DFT results

- 4H-SiC, B_C–B_C pair, 4H polytype, charge -1, spin 1/2, on the quasi-cubic site of C and the quasi-cubic site of C, about Cs symmetry, nucleus: Si with 3 C at 1.89 to 1.91 Å and 1 B at 1.92 Å, 1.92 Å from the atom with the most spin, mean of 2 alike: DD-PBE0 on HSE06 geometries (remark: the isotropic part lacks core polarization) isotropic hyperfine constant a(²⁹Si) 13.3 MHz, ²⁹Si anisotropic hyperfine parameter b (with A∥ = a + 2b) 0.32 MHz